DFT results

Crystal  Symmetry  System  Method  Remark  Result
4H-carborundum  P63mc, no. 186  (Ti_Si–v_Si) defect complex, hk configuration on the Si sublattice, M = 2 μB (q = 0) and 3 μB (q = -1), metastable geometry in the 0 charge state  HISS  the same atoms are lower as another defect; may be a broken-symmetry spin state; the spin is unsure; the pair isn't bound at some charges; such values missed their lab check  emission FWHM at 0 K for electron capture in charge state 0 0.34 eV; 0 K emission peak width (FWHM) for capture of a VBM hole by the -1 charge state 0.38 eV
monoclinic hafnium(IV) oxide  -  (N_O–v_O) defect complex, O sites: CN = 4 to Hf, d_avg = 2.20 Å, and CN = 4 to Hf, d_avg = 2.20 Å, M = 1 μB (q = 0), 0 μB (q = -1), metastable at q = 0  HISS  such values missed their lab check  emission FWHM at 0 K for electron capture in charge state 0 0.49 eV